Computed values

According to HSE06 hybrid DFT, V_Si near the interface of SiO₂ on the 4H polytype of SiC, (11̄00) face (0.2 Å deep in the 4H-SiC at interface 2, bonded to 3 C atoms and 1 O atoms) (remark: one site in one model; the defect moves or rebonds away from this site) has a total spin magnetization in charge state 0 of 0.00 μB and a shortest distance between neighbouring atoms across the vacancy, O-C, charge state 0 of 1.34 angstrom.
At the HSE06 hybrid DFT level, the O interstitial at the SiO₂/Si₀.₅Ge₀.₅(001) interface (Si₀.₅Ge₀.₅ strained to Si) (Si₀.₅Ge₀.₅, 0.8 Å from interface 2, bonding to Si: 2 at charge 0, 2 at charge -2) (remark: one site in one model; its rebonding leaves an atom further out short of a bond; its depth differs with its charge) shows a total spin magnetization in charge state -1 of 1 μB, a distance from the O atom to its nearest bonded neighbor, Si, in the -1 charge state of 1.649 angstrom, a Q(O) from IAO analysis, charge state -1 of -0.94 e and a Hirshfeld spin population of the most spin-polarized atom, Ge, charge state -1 of 0.26 μB.
According to HSE06 hybrid DFT, a Si vacancy near the interface of SiO2 on Si0.75Ge0.25(110) strained to Si (8.5 Å into the Si0.75Ge0.25 from interface 2, at a site bonded to 1 Ge + 3 Si) (remark: one site in one model) has a total spin magnetization in charge state -1 of 1 μB, a shortest distance between neighbouring atoms across the vacancy, Si-Ge, charge state -1 of 2.74 angstrom and a Hirshfeld spin population of the most spin-polarized atom, Si, charge state -1 of 0.24 μB.
At the HSE06 hybrid DFT level, an interstitial O atom near the interface of a SiO₂ layer on Si(001) (0.1 Å into the amorphous SiO2 from interface 1, bonded to 2 Si at charge 0) (remark: one site in one model) shows a total spin magnetization in charge state 0 of 0.00 μB, a distance from the O atom to its nearest bonded neighbor, Si, in the 0 charge state of 1.594 angstrom and a Q(O) from IAO analysis, charge state 0 of -0.91 e.
According to HSE06 hybrid DFT, oxygen vacancy with 2 incorporated hydrogen atoms near the interface of monoclinic HfO₂(001) on amorphous SiO₂ (at a depth of 5.9 Å in monoclinic HfO₂ from interface 1) (remark: one site in one model; its depth differs with its charge) has a total spin magnetization in charge state +2 of 0.00 μB.
According to HSE06 hybrid DFT, the Cl-decorated V_O near the interface between the (100) face of orthorhombic Hf₀.₅Zr₀.₅O₂ and amorphous Al₂O₃ (0.0 Å into the a-Al₂O₃ from interface 1) (remark: one site in one model) has a total spin magnetization in charge state +2 of 1 μB, a distance from the Cl atom to its nearest bonded neighbor, Al, in the +2 charge state of 2.412 angstrom, a Q(Cl) from IAO analysis, charge state +2 of -0.09 e and a Hirshfeld spin population of the most spin-polarized atom, O, charge state +2 of 0.77 μB.